Computed values

RbZnSbI6 (P312)
functional: LDA
remark: doubtful
hole effective mass m_h* harmonically averaged over directions: 2.949 m₀

LiZn2GaSe4 (I-42m)
functional: PBEsol
hole effective mass m_h* harmonically averaged over directions: 0.344 m₀
G_VRH: 22.86 GPa
E_VRH: 59.73 GPa
elastic constant C11: 70.25 GPa
elastic constant C12: 39.78 GPa

Al₂InN₅Sc₂ (R3m)
functional: PBEsol
hole effective mass m_h* harmonically averaged over directions: 0.623 m₀
G_VRH: 141.9 GPa
E_VRH: 350.3 GPa
elastic constant C11: 425.7 GPa
elastic constant C12: 134.4 GPa

AgCr₂O₈Sc (I4̄m2)
functional: PBEsol
hole effective mass m_h* harmonically averaged over directions: 2.110 m₀
G_VRH: 29.68 GPa
E_VRH: 81.81 GPa
elastic constant C11: 177.0 GPa
elastic constant C12: 48.66 GPa

BaCd₂Pb₃S₆ (C2/m)
functional: WC
remark: doubtful
hole effective mass m_h* harmonically averaged over directions: 0.512 m₀

Cs₂HgS₄Sn (C2)
functional: LAK
remark: doubtful
hole effective mass m_h* harmonically averaged over directions: 2.708 m₀

HSeTl (Pm)
functional: AK13
hole effective mass m_h* harmonically averaged over directions: 0.404 m₀

Ga₂InN₅Sc₂ (Immm)
functional: r2SCAN
remark: doubtful
hole effective mass m_h* harmonically averaged over directions: 0.489 m₀

Al₂AsSb (R3m)
functional: r2SCAN
hole effective mass m_h* harmonically averaged over directions: 0.226 m₀

BaCa₄Te₅ (C2/m)
functional: r2SCAN
hole effective mass m_h* harmonically averaged over directions: 0.369 m₀
G_VRH: 23.49 GPa
E_VRH: 58.22 GPa
VRH Poisson's ratio: 0.239
longitudinal sound speed in the polycrystalline material: 3.914 km s⁻¹

MgSe₄Zn₃ (P4̄3m)
functional: r2SCAN
hole effective mass m_h* harmonically averaged over directions: 0.340 m₀

Cd₄Mg₂S₃Se₃ (P3m1)
functional: LDA
hole effective mass m_h* harmonically averaged over directions: 0.315 m₀

C₃Ca₃Se (P6̄m2)
functional: SG4
hole effective mass m_h* harmonically averaged over directions: 0.592 m₀
G_VRH: 30.89 GPa
E_VRH: 79.66 GPa
elastic constant C11: 112.7 GPa
elastic constant C12: 63.92 GPa

ILiO₆Sr₂ (R3̄)
functional: rMGGAC
remark: doubtful
hole effective mass m_h* harmonically averaged over directions: 2.019 m₀

Cd₂O₈Zr₃ (C2/m)
functional: r2SCAN
remark: doubtful
hole effective mass m_h* harmonically averaged over directions: 1.781 m₀

MgO₈Sb₄ (P1̄)
functional: PBEsol
hole effective mass m_h* harmonically averaged over directions: 1.557 m₀
G_VRH: 36.16 GPa
E_VRH: 94.01 GPa
VRH Poisson's ratio: 0.300
longitudinal sound speed in the polycrystalline material: 4.700 km s⁻¹

AlInO₄Zn (Imma)
functional: PBEsol
remark: doubtful
hole effective mass m_h* harmonically averaged over directions: 1.338 m₀

SrCaCdS3 (C2/c)
functional: PBEsol
hole effective mass m_h* harmonically averaged over directions: 0.733 m₀
G_VRH: 31.12 GPa
E_VRH: 80.07 GPa
VRH Poisson's ratio: 0.286
longitudinal sound speed in the polycrystalline material: 5.054 km s⁻¹

SrPb2F6 (Immm)
functional: r2SCAN
remark: doubtful
hole effective mass m_h* harmonically averaged over directions: 3.293 m₀

CaHgSe2 (R-3m)
functional: PBEsol
hole effective mass m_h* harmonically averaged over directions: 0.353 m₀

BaCu₂F₂S₂Sr (P4mm)
functional: BEEF-vdW
hole effective mass m_h* harmonically averaged over directions: 1.126 m₀
G_VRH: 27.22 GPa
E_VRH: 70.34 GPa
elastic constant C11: 102.3 GPa
elastic constant C12: 27.19 GPa

LiHfPtAl (F-43m)
functional: PBEsol
hole effective mass m_h* harmonically averaged over directions: 0.750 m₀
G_VRH: 83.38 GPa
E_VRH: 210.2 GPa
elastic constant C11: 216.7 GPa
elastic constant C12: 111.2 GPa

BePb₃S₄ (C2/m)
functional: PBEsol
hole effective mass m_h* harmonically averaged over directions: 0.278 m₀
G_VRH: 17.34 GPa
E_VRH: 43.58 GPa
VRH Poisson's ratio: 0.256
longitudinal sound speed in the polycrystalline material: 2.883 km s⁻¹

Cd4TeSe3 (P-43m)
functional: LDA
hole effective mass m_h* harmonically averaged over directions: 0.121 m₀
ΔH_mix relative to CdTe (F4̄3m) and CdSe (F4̄3m): 11.53 meV per atom

AsCsZn (C2/m)
functional: PBEsol
remark: doubtful
hole effective mass m_h* harmonically averaged over directions: 0.285 m₀

BrNaO₆Pd (P312)
functional: PBEsol
remark: doubtful: two programs disagree under PBEsol
hole effective mass m_h* harmonically averaged over directions: 5.736 m₀

GeO₆Zr₂ (Cm)
functional: r2SCAN
remark: doubtful
hole effective mass m_h* harmonically averaged over directions: 2.610 m₀

BaCdOS (P6₃mc)
functional: PBEsol
remark: doubtful: two programs disagree under PBEsol
hole effective mass m_h* harmonically averaged over directions: 2.784 m₀

Hg₂MgS₄Zn (I4̄2m)
functional: TASK
hole effective mass m_h* harmonically averaged over directions: 0.443 m₀

Al₃As₃InSb (Pm)
functional: TASK
hole effective mass m_h* harmonically averaged over directions: 0.307 m₀

Rb2ZnSe2 (Ibam)
functional: r²SCAN+D3(BJ)
remark: doubtful
hole effective mass m_h* harmonically averaged over directions: 1.711 m₀

ZnGeN2 (I-42d)
functional: LDA
hole effective mass m_h* harmonically averaged over directions: 0.416 m₀